Simulation summary

According to r2SCAN, LiMgYAg in Pmm2 (4:4 superlattice) has a heat of formation of -0.1 eV per atom.

According to HSE06, Zr2Ti2IrCu in Pmm2 (2:2 superlattice) (remark: doubtful: it includes the strain energy of another functional's geometry) has a heat of formation of -0.4 eV per atom.

According to r2SCAN+D3(BJ), NbSeS in P3m1 (2:2 superlattice) has a mass per unit volume of 5.450 g/cm^3, an average nearest-neighbor distance of 2.535 Å, a lattice parameter along the a axis of 3.416 Å, a lattice constant c of 12.29 Å, an average distance from S to its 3 nearest neighbors of 2.482 Å and an average distance from Se to its 3 nearest neighbors of 2.587 Å.

According to r2SCAN, Mg2SnSiN4 in Cm (1 + 1 superlattice) has an average electron effective mass of 0.26 m0.